crystal & space group & case & theory & remark & result \\
\hline
Ca3Mg4La(110) & P4/mmm & 8.3 Å thick layer & hybrid DFT (HSE06) & doubtful & density of states within about 0.2 eV of the Fermi energy 0.892 states/eV per atom \\
ScTiIr(010) & Pnma & 8.6 Å thick layer & DFT (PBEsol) & - & density of states within about 0.2 eV of the Fermi energy 1.233 states/eV per atom \\
YNi4GaAl2(11-20) & R-3m & 4.0 Å thick layer & HISS & - & density of states within about 0.2 eV of the Fermi energy 0.540 states/eV per atom \\
Ir2AuSi2 & I4/mmm & - & DFT (r2SCAN) & - & density of states within about 0.2 eV of the Fermi energy 0.168 states/eV per atom \\
Hf2MnRh(110) & Fm-3m & 6.7 Å thick layer & DFT (r2SCAN) & - & density of states within about 0.2 eV of the Fermi energy 0.751 states/eV per atom; degree of spin polarisation around EF -24.50 %; largest local magnetic moment (spin contribution) 3.347 μ_B \\
GdCd2(11-20) & P6/mmm & 7.4 Å thick layer & DFT (PBEsol) & - & density of states within about 0.2 eV of the Fermi energy 1.353 states/eV per atom; degree of spin polarisation around EF -21.18 %; largest local magnetic moment (spin contribution) 7.201 μ_B \\
ordered Zr0.5Ti0.5N(10-10) & P-3m1 & 9.0 Å thick layer & hybrid DFT (HSE06) & - & density of states within about 0.2 eV of the Fermi energy 0.279 states/eV per atom \\
Zr2RhAu6 & C2/m & - & TASK & - & density of states within about 0.2 eV of the Fermi energy 0.371 states/eV per atom \\
Pd3Ni7(100) & C2/m & 6.4 Å thick layer & DFT (PBEsol) & - & density of states within about 0.2 eV of the Fermi energy 1.708 states/eV per atom; degree of spin polarisation around EF -78.39 %; largest local magnetic moment (spin contribution) 0.816 μ_B \\
CoPt3 & Pm-3m & (111) surface, 6.6 Å film & optB88-vdW & - & density of states within about 0.2 eV of the Fermi energy 1.628 states/eV per atom; degree of spin polarisation around EF -50.67 %; largest local magnetic moment (spin contribution) 2.034 μ_B \\
Ru4RhPt3(110) & P4mm & 5.7 Å thick layer & hybrid DFT (HSE06) & - & density of states within about 0.2 eV of the Fermi energy 0.874 states/eV per atom \\
ScHfRhCo(110) & F-43m & 11.2 Å thick layer & DFT (PBEsol) & - & density of states within about 0.2 eV of the Fermi energy 0.587 states/eV per atom; largest local magnetic moment (spin contribution) 0.000 μ_B \\